Calculated properties

crystal  space group  theory  density [g/cm³]  energy above competing phases [meV/atom]  cohesive energy [eV/atom]
Sr3GeTe  Pnma, orthorhombic  r2SCAN+rVV10  3.96  143  3.55